DFT results

Mg3Rh2Ga (space group Fd-3m) was studied in DFT-r2SCAN, where its imaginary part of the interband dielectric function at 3 eV equals 11 and its imaginary part of the interband dielectric function at 5 eV equals 5.4.

Within DFT-r2SCAN, Zr6IrGe2 (space group P-62m) is found to have an imaginary part of the interband dielectric function at 0.5 eV of 82, an imaginary part of the interband dielectric function at 0.75 eV of 51, an imaginary part of the interband dielectric function at 1 eV of 32, an imaginary part of the interband dielectric function at 1.25 eV of 26, an imaginary part of the interband dielectric function at 1.5 eV of 30 and an imaginary part of the interband dielectric function at 2 eV of 19.

Within r2SCAN+rVV10, tetragonal BaAgAuSb₂ (barium silver gold antimonide) (space group I4̄m2) is found to have an imaginary part of the interband dielectric function at 3 eV of 14 and an imaginary part of the interband dielectric function at 5 eV of 5.1.

rhombohedral intermetallic NiRu₂IrAl₄ (space group R3̄m) was studied in DFT-r2SCAN, where its imaginary part of the interband dielectric function at 0.5 eV equals 19, its imaginary part of the interband dielectric function at 0.75 eV equals 19, its imaginary part of the interband dielectric function at 1 eV equals 20, its imaginary part of the interband dielectric function at 1.25 eV equals 19, its imaginary part of the interband dielectric function at 1.5 eV equals 17 and its imaginary part of the interband dielectric function at 2 eV equals 15.

hexagonal intermetallic Y₃Mg₃Ag₂ (space group P6̄2m) was studied in DFT-r2SCAN, where its imaginary part of the interband dielectric function at 3 eV equals 7.6 and its imaginary part of the interband dielectric function at 5 eV equals 4.7.

tetragonal intermetallic TaRuRhGa (space group I4̄m2) was studied in DFT-r2SCAN, where its imaginary part of the interband dielectric function at 0.5 eV equals 3.8, its imaginary part of the interband dielectric function at 0.75 eV equals 6.7, its imaginary part of the interband dielectric function at 1 eV equals 9.3, its imaginary part of the interband dielectric function at 1.25 eV equals 12, its imaginary part of the interband dielectric function at 1.5 eV equals 13 and its imaginary part of the interband dielectric function at 2 eV equals 20.

Within DFT-r2SCAN, orthorhombic Y₅W₂C₇ (yttrium tungsten carbide) (space group Cmmm) is found to have an imaginary part of the interband dielectric function at 0.5 eV of 25, an imaginary part of the interband dielectric function at 0.75 eV of 15, an imaginary part of the interband dielectric function at 1 eV of 16, an imaginary part of the interband dielectric function at 1.25 eV of 16, an imaginary part of the interband dielectric function at 1.5 eV of 15 and an imaginary part of the interband dielectric function at 2 eV of 12.

Within r2SCAN+rVV10, rhombohedral As₄La₈PS₃ (space group R3̄m) is found to have an imaginary part of the interband dielectric function at 3 eV of 6.0 and an imaginary part of the interband dielectric function at 5 eV of 7.3.